First-principles data

crystal, space group, method, volume [Å3/atom]
TbPtBi, P63mc, r2SCAN, 24.1